Compound  Symmetry  System  Method  Remark  Work function [eV]
In3Se2S2  C2/m  (010) surface, 5.8 Å film  r²SCAN+D3(BJ)-ATM  -  5.53
HfTi4C5  I4/mmm  (110) surface, 4.4 Å film  r²SCAN  -  3.57
γ-SrRh₂As₂  -  (101) facet, t_film = 15.2 Å  HISS  -  4.41
MgLa₂IrO₆  P2₁/c  (010) facet, t_film = 11.2 Å  GGA-PBEsol  -  4.52
Ba2CaAu  R3m  (11-20) surface, 8.9 Å film  SOGGA  -  2.33
Co2Ga2Ge  P-3m1  (10-10) surface, 10.2 Å film  WC  -  4.64
Ni₈Sb  I4/mmm  (101) facet, t_film = 12.9 Å  HSE12s  doubtful  4.07
MoReS₂Se₂  Pm  freestanding sheet, 1-layer  r²SCAN+D3(BJ)  -  4.46
TaWS₄  Pmmn  freestanding sheet, 3 ML  r²SCAN+D3(BJ)+SOC  -  6.02
La₃Al₄Ge₂  C2/m  (010) facet, t_film = 4.3 Å  GGA-PBEsol  -  3.13
Sc₃Pd₇  C2/m  (100) facet, t_film = 7.0 Å  HSE12s  -  3.63
PdTeI  P4₂/mmc  (001) facet, t_film = 8.4 Å  HSE12  -  4.89